r2SCAN run on LiAg4F5 in I4/m, No. 87 finished: D_calc = 6.993 g/cm^3, nearest-neighbor distance averaged over all atoms = 2.169 Å, a = 7.423 Å, cell length c = 4.597 Å, mean distance between the silver site and the 6 closest atoms = 2.482 Å
r2SCAN run on Ti2Ge5C7 in R3m, No. 160, biaxially strained by -1.2% in the (0001) plane finished: ε_⊥ (normal to the (0001) plane) = 0.523 %
r2SCAN run on Ti6HfSiC4 in P-6m2, No. 187, same cell size and shape as Ti6AlSiC4 finished: electronic density of states near the Fermi level (within about 0.4 eV) = 0.404 states/eV per atom
LDA run on Cu2MnSiSe4 in I-42m (remark: without LO-TO splitting) finished: highest phonon wavenumber at q = 0 (without LO–TO splitting) = 398 cm⁻¹